{"compound": "diamond cubic Si", "space_group": "Fd3̄m", "system": "substitutional Sc atom, charge 0, spin 1/2, about Cs symmetry, nucleus: Si with 3 Si at 2.32 Å and 1 Sc at 2.67 Å, with the most spin", "method": "DD-PBE0 on HSE06 geometries", "remark": "sensitive to the k-mesh", "atomic spin population (Voronoi partitioning) [electrons]": 0.318}
{"compound": "4H-CSi", "space_group": "P6₃mc", "system": "B–B complex (B_C–B_C), 4H polytype, charge -1, spin 1/2, on the quasi-cubic site of C and the quasi-cubic site of C, about Cs symmetry, nucleus: Si with 3 C at 1.89 to 1.91 Å and 1 B at 1.92 Å, 1.92 Å from the atom with the most spin, mean of 2 alike", "method": "r2SCAN on HSE06 geometries", "atomic spin population (Voronoi partitioning) [electrons]": 0.000}